1. Al2O3 on In0.5Ga0.5As(110), As atom (bonded to 2 Ga at 2.52 to 2.56 Å, 1 As at 2.57 Å and 1 In at 2.78 Å; 1.8 Å from the defect's centre; 1.4 Å into the In0.5Ga0.5As from the interface) at an As dangling bond (backed by two Ga and one In) with added F (charge 0; 0.3 Å into the amorphous Al2O3 from the interface) in a stack: HSE06 (remark: one small model of the interface; the alloy is an ordered stand-in; the passivant doesn't stay bonded at the defect; the defect has rebonded away from its first site) q_As (IAO, ground state) -0.04 e